First-principles data

MACE-MPA-0+D3(BJ) (machine-learned potential) predicts that K2Ca2PAs (P4mm) has an E_f of -0.86 eV/atom.